First-principles data

Calculations on LaPtTe (P-6m2, #187) with DFT (PBEsol) yield an E_f of -1.2 eV per atom.

With HSE03, we obtain for V6Mo3ZnRu2 (Immm, #71) an average volume per atom of 14 Å³/atom.

Calculations on CaLaMg4As4 (C2/m, #12) with PET-MAD-S 1.6 (machine-learned potential) yield a compression modulus of 56 GPa.

With r2SCAN+rVV10, we obtain for Ca2Pb3O8 (C2/m, #12) an average volume per atom of 15 Å³/atom.

With PET-MAD-S 1.6+D3(BJ) (machine-learned potential), we obtain for Ga7AlS8 (P3m1) (-1% uniaxial strain along [11-20]) (remark: without LO-TO splitting) an ω_max(Γ) of 449 cm⁻¹.

Calculations on TiVC2 (P63/mmc) with hybrid DFT (HSE06) yield a calculated band gap of 0.0 eV.

Calculations on Mg3ZnO4 (Pmmm, #47) with PBEsol+D3(BJ) yield a calculated band gap of 3.0 eV.

With PBEsol+D3(BJ), we obtain for In3Al2As5 (Imm2, #44) (remark: doubtful: it includes the strain energy of another functional's geometry) an E_f of -0.2 eV per atom.

Calculations on herzenbergite (SnS) ([010] axis strained uniaxially by -1.5%) with B3PW91 yield a calculated band gap of 1.8 eV. Measurements on unstrained SnS (orthorhombic, Pnma) find a band gap of 1.08 eV.

With optB88-vdW, we obtain for Ba2CuNiO4 (C2/m, #12) (-3% (001) biaxial strain, out-of-plane dimension fixed) a magnetic moment of 0.1 μB per atom.

With PET-MAD-S 1.6 (machine-learned potential), we obtain for Cd4SSe2Te (P-4m2, #115) a wavenumber of the lowest-lying optical phonon at the Brillouin zone centre (negative if imaginary) of 36.60 cm⁻¹, a Tr(κL)/3 at 300 K of 4.510 W/m-K, a lattice thermal conductivity perpendicular to the c axis at 300 K of 4.745 W/m-K, a lattice thermal conductivity κL along c at 300 K of 4.040 W/m-K and a direction-averaged lattice contribution to the thermal conductivity at 300 K with every element isotopically pure of 4.580 W/m-K.

Calculations on YCd2SbO6 (R3, #146) with DFT (PBEsol) yield an E_f of -1.9 eV per atom.

Calculations on HgS (P63mc, #186) with HISS+SOC yield a calculated min. direct gap of 0.777 eV. In experiments on HgS (cinnabar (alpha), P3121), the band gap is 2.1 eV (direct).

Calculations on chalcopyrite AgAlS2 with AM05 (remark: without LO-TO splitting) yield an ω_max(Γ) of 431 cm⁻¹.

With PET-MAD-S 1.6 (machine-learned potential), we obtain for TiSiC2 (Pmn21, #31) (remark: without LO-TO splitting) an ω_max(Γ) of 776 cm⁻¹.

With DFT (LDA), we obtain for MgCd2HgSSe3 (Pm, #6) a compression modulus of 62 GPa.

Calculations on NbZrCN (R3m, #160) with WC yield an average DOS within approximately ±0.2 eV of the Fermi level of 0.343 states/eV per atom and a mean Fermi speed of 6.477 10⁵ m/s.

With optPBE-vdW, we obtain for CrMn2Ni (P4/mmm) (remark: doubtful) a wavenumber of the lowest-lying optical phonon at the Brillouin zone centre (negative if imaginary) of 177.0 cm⁻¹.

With PET-OMAD-S (machine-learned potential), we obtain for InGa2Al3As6 (P3m1, #156) an average volume per atom of 24 Å³/atom.

With hybrid DFT (HSE06), we obtain for Ga4C3 (R-3m, #166) (remark: without LO-TO splitting) an ω_max(Γ) of 702 cm⁻¹.

With DFT (r2SCAN), we obtain for La2Cu (I4/mcm, #140) an E_f of -0.1 eV per atom.

With hybrid DFT (HSE06), we obtain for Ti2MoAlN2 (Imm2, #44) (under 16 GPa) a calculated band gap of 0.0 eV.

With TM, we obtain for Zr3Sc3Ru2Rh4 (I4/mmm, #139) an average DOS within approximately ±0.4 eV of the Fermi level of 0.502 states/eV per atom.

With DFT (PBEsol), we obtain for Sr2LuPO6 (Fm-3m, #225) a shear modulus (VRH average) of 102.5 GPa, a Hill Young's modulus EH of 258.0 GPa, a Poisson's ratio νH in the Hill approximation of 0.258, a vL (polycrystal) of 6.792 km s⁻¹ and a polycrystalline transverse sound velocity of 3.880 km s⁻¹.